Ta2O5 (space group Pmm2), +2% biaxial strain in the (001) plane; GGA-PBE; orientationally averaged effective hole mass (harmonic average) 1.922 m_0; elastic strain energy 11.29 meV per atom; average in-plane stress (tensile positive) 7.622 GPa
InCuF$_2$Cl$_2$ (space group P4mm); DFT-LDA (remark: doubtful: it relaxed to a cell whose proportions differ from the given one's by over 8%); formation energy per atom -1.52 eV per atom
InFeO3 (space group R-3); SevenNet-0 (machine-learned potential); G$_{Hill}$ 60.76 GPa; isotropic Young's modulus in the Voigt–Reuss–Hill (VRH) scheme 162.7 GPa; polycrystalline Poisson's ratio ν (Hill average) 0.339; longitudinal sound velocity v$_l$ (polycrystalline) 6.396 km/s; transverse sound velocity v$_t$ of the polycrystalline aggregate 3.160 km/s; Debye temperature from elastic constants 462.2 K
Ba$_2$LaCu$_3$O$_7$ (La-123) (space group Pmmm); DFT-LDA; density of states within about 0.4 eV of the Fermi energy 0.457 states/eV per atom
AgLiGeO$_3$ (space group Pmm2); GGA-PBE; average volume per atom 14.0 A^3/atom
zinc-blende TiC (space group F-43m); r²SCAN; polycrystalline Poisson's ratio ν (Hill average) 0.376; longitudinal sound velocity v$_l$ (polycrystalline) 7.884 km/s; transverse sound velocity v$_t$ of the polycrystalline aggregate 3.515 km/s; Debye temperature from elastic constants 500.1 K; vs measured: TiC (Fm-3m): Poisson's ratio = 0.191, longitudinal speed of sound = 10.09 km/s (ceramic, 96% dense, pulse-echo ultrasonic), transverse speed of sound = 6.1 km/s (ceramic, 96% dense, pulse-echo ultrasonic), Debye temperature = 935 K (300 K)
Al$_2$ScLaO$_6$ (space group P-3m1); SevenNet-0 (machine-learned potential); bulk modulus K 158 GPa
InYAl2N4 (space group P3m1); GGA-PBE; c$_{13}$ 92.41 GPa; c$_{33}$ 271.1 GPa; c$_{44}$ 23.64 GPa; polycrystalline Poisson's ratio ν (Hill average) 0.353; longitudinal sound velocity v$_l$ (polycrystalline) 6.516 km/s; transverse sound velocity v$_t$ of the polycrystalline aggregate 3.103 km/s
Zn$_2$PCl (space group P-4m2); GGA-PBE; formation energy per atom -0.18 eV per atom
ordered In$_{0.75}$Ga$_{0.25}$Se$_{0.75}$S$_{0.25}$ (space group P3m1); PBE+D3(BJ); orientationally averaged effective hole mass (harmonic average) 0.167 m_0; G$_{Hill}$ 15.94 GPa; isotropic Young's modulus in the Voigt–Reuss–Hill (VRH) scheme 40.47 GPa; c$_{11}$ 71.87 GPa; c$_{12}$ 22.73 GPa
NaFeSn2O6 (space group C2/c); GGA-PBEsol (remark: not the ground state); electron band mass 1.87 m_0
CuSbPCl (space group P3m1), -1.5% (0001) biaxial strain; PET-MAD-S 1.6+D3(BJ) (machine-learned potential); average volume per atom 20.4 A^3/atom